- C1 F1 O3 Rb1 Sr1 in P-6m2, hexagonal, +2% biaxial strain in the (10-10) plane: DFT (PBEsol) calculated direct band gap 4.143 eV
- Ti1 Zn5 in P2/m, monoclinic: rVV10 N(E) within ~0.4 eV of EF 0.465 states/eV per atom
- Ba2CdB2O6 in C2/m, +1% uniaxial strain along [010]: r2SCAN meta-GGA longest Ba bond length in the first coordination shell 2.920 Å, mean ε_trans -0.375 %
- In3Ga2As4P in Cm: DFT (PBEsol) isotropic aggregate VP 4.455 km/s, isotropic aggregate VS 2.481 km/s, elastic Debye temperature θD 280.2 K
- Se3 W1 in Im-3, cubic, -3% biaxial strain in the (001) plane, other dimensions held: r2SCAN meta-GGA E_strained − E_unstrained 28.88 meV/atom, mean in-plane stress σ∥ (positive = tensile) -7.609 GPa
- Pt2 Sr1 Zn3 in P6/mmm, hexagonal: r2SCAN meta-GGA a-axis length 5.584 Å, c lattice constant 4.077 Å, theoretical density 10.17 g cm⁻³, mean nearest-neighbor separation 2.703 Å
- Al3 As5 B1 Ga1 in R3m, rhombohedral: r²SCAN+D3(BJ)-ATM average volume per atom 20.9 A^3/atom
- Mg1 S1 Se4 Zn4 in I-4m2, tetragonal, +1% uniaxial strain along [001]: HSE06 hybrid DFT calculated energy band gap 2.66 eV
- Bi3 Sb1 Se4 Te2 in Cm, monoclinic: optB86b-vdW conduction-band effective mass 0.18 m₀
- Cs1 K3 Se2 in P-4m2, tetragonal: PET-MAD-S 1.6 (machine-learned potential) Hill shear modulus 5.54 GPa, E_VRH 14.87 GPa, elastic stiffness coefficient c11 23.97 GPa, elastic stiffness coefficient c12 13.20 GPa, elastic stiffness coefficient c13 9.67 GPa, elastic stiffness coefficient c33 27.76 GPa
- Lu1 Se4 Ta1 in P2/c, monoclinic, -3% uniaxial strain along [010], other dimensions held: r2SCAN meta-GGA (remark: without LO-TO splitting) ω_max(Γ) 275 1/cm
- Au1 Ga1 Zr1 in P63mc, hexagonal: HSE06 hybrid DFT (remark: without LO-TO splitting) ω_max(Γ) 214 1/cm